First-principles data

compound, symmetry, method, result
La6Ge2Te3S, C2/m, r²SCAN+rVV10, average partial charge on lanthanum by Bader partitioning 1.56 e; average partial charge on germanium by Bader partitioning -1.91 e; average partial charge on tellurium by Bader partitioning -1.34 e; average partial charge on sulfur by Bader partitioning -1.52 e
scandium indium boride (Sc2InB2), Cmmm, DFT (r2SCAN), average partial charge on scandium by Bader partitioning 1.50 e; average partial charge on indium by Bader partitioning -0.79 e; average partial charge on boron by Bader partitioning -1.10 e
Np2O4F, C2/m, r²SCAN+U, average partial charge on neptunium by Bader partitioning 2.70 e; average partial charge on oxygen by Bader partitioning -1.17 e; average partial charge on fluorine by Bader partitioning -0.74 e
sodium tantalum oxide (Na5TaO5), C2/c, DFT (r2SCAN), average partial charge on sodium by Bader partitioning 0.86 e; average partial charge on tantalum by Bader partitioning 2.84 e; average partial charge on oxygen by Bader partitioning -1.43 e
intermetallic WMnPt6, P4/mmm, DFT (r2SCAN), average partial charge on tungsten by Bader partitioning 1.45 e; average partial charge on manganese by Bader partitioning 1.09 e; average partial charge on platinum by Bader partitioning -0.42 e
francium americium oxide (Fr2AmO4), I4/mmm, DFT (r2SCAN), average partial charge on francium by Bader partitioning 0.87 e; average partial charge on americium by Bader partitioning 2.52 e; average partial charge on oxygen by Bader partitioning -1.06 e
intermetallic La2Au15Sn2, R-3m, DFT (r2SCAN), average partial charge on lanthanum by Bader partitioning 1.80 e; average partial charge on gold by Bader partitioning -0.30 e; average partial charge on tin by Bader partitioning 0.44 e
Rb3OBr, Pnma, r²SCAN+rVV10, average partial charge on rubidium by Bader partitioning 0.77 e; average partial charge on oxygen by Bader partitioning -1.49 e; average partial charge on bromine by Bader partitioning -0.84 e
ScMg2In5, I4/mmm, DFT (r2SCAN), average partial charge on scandium by Bader partitioning 1.39 e; average partial charge on magnesium by Bader partitioning 1.36 e; average partial charge on indium by Bader partitioning -0.82 e
intermetallic VCuSn4, P4/mcc, DFT (r2SCAN), average partial charge on vanadium by Bader partitioning 0.58 e; average partial charge on copper by Bader partitioning -0.16 e; average partial charge on tin by Bader partitioning -0.11 e
La2Sn, Pnma, DFT (r2SCAN), average partial charge on lanthanum by Bader partitioning 0.91 e; average partial charge on tin by Bader partitioning -1.83 e
CuAl2Se4, P-42m, DFT (r2SCAN), average partial charge on copper by Bader partitioning 0.51 e; average partial charge on aluminum by Bader partitioning 2.21 e; average partial charge on selenium by Bader partitioning -1.23 e